First-principles data

Er on Hf's site in HfZrO4 (space group P21) (an ordered alloy) was studied in r2SCAN with HSE06 band edges + a polaron self-interaction correction (remark: a charge may not be stable; such peaks were too low in GaN; this method missed its lab check on levels), where its emission peak energy for radiative electron capture in charge state 0 equals 3.77 eV.

Pb on Be's site in wurtzite BeO (space group P63mc) was studied in r2SCAN with HSE06 band edges (remark: such peaks were too low in GaN), where its emission peak energy for radiative electron capture in charge state +1 equals 4.65 eV.

Within r2SCAN with HSE06 band edges, a Mo atom occupying a Zn lattice site in ordered ZnSe$_{0.25}$S$_{0.75}$ (space group P$\bar{4}$3m, no. 215) (chemically ordered alloy) (remark: such peaks were too low in GaN) is found to have an emission peak energy for radiative electron capture in charge state +2 of 1.43 eV.

Within r2SCAN with HSE06 band edges, an Er atom occupying a Ta lattice site in anosovite-type Ta$_{3}$N$_{5}$ (Wyckoff position 4c, coordinated by 6 N at an average distance of 2.08 Å) (remark: a charge may not be stable; such peaks were too low in GaN) is found to have an emission peak energy for radiative electron capture in charge state +2 of 0.80 eV.